Simulation summary

- HfO2 (amorphous, 6.7 surface OH per nm²), C atom (in C8H25N4Zr; bonded to 3 H and N; one of 8 alike) of reacted Zr(NMe2)4 (turned into C8H25N4Zr (with H from the slab, on Hf and O)), adsorbed at a surface density of 0.84 × 10¹⁴ per cm²: PBEsol ΔSCF on r2SCAN+rVV10 geometries (remark: its lab check passed, but had no case like this; one small patch, and a learned potential made the glass; other products may be lower) C 1s core-electron binding energy (CEBE) from the adsorbate-free substrate's vacuum level on a scale anchored to one measured line 290.34 eV